First-principles data

| Compound | Space group | Functional | Remark | ω_max(Γ) [1/cm] |
|---|---|---|---|---|
| Ti2PdSi2 | Immm | DFT (r2SCAN) | without LO-TO splitting | 503 |